r2SCAN ΔSCF on r2SCAN+rVV10 geometries gives a surface Hf atom (bonded to 5 O and F, and to O of the adsorbate; 3.3 Å below the adsorbate-free surface's top heavy atom) beside intact adsorbed hexafluoroacetylacetone (enol) on amorphous HfO2 with a surface fluorine density of 6.7 nm⁻² (surface coverage 0.84 nm⁻²) (remark: its lab check passed, but had no case like this; one small patch, and a learned potential made the glass; the surface is metastable, as it has a lower form; a bond of the surface opens; less sure for a transition metal in a compound) a binding energy offset of the hafnium 4f7/2 photoemission peak from the substrate's own peak of 0.52 eV, a Hf 4f7/2 initial-state shift vs. the substrate line of 0.38 eV and a final-state component of the Hf 4f7/2 CLS (referenced to the substrate line) of 0.14 eV.